Calculated properties

[DFT (PBE)] Ge3Si3N8 (R3), C substituting for N (next to 3 Si), 1 in 16: total magnetic moment per cell = 1 Bohr magnetons, highest spin magnetic moment among all atomic sites = 0.788 Bohr magnetons
[DFT (PBEsol)] Ba₃CdF₈ (Pm, no. 6), point defect v_F⁰ (site 6 of 8), simulation box of 24 atoms (remark: doubtful): total magnetic moment per cell = 0.259 Bohr magnetons, highest spin magnetic moment among all atomic sites = 0.018 Bohr magnetons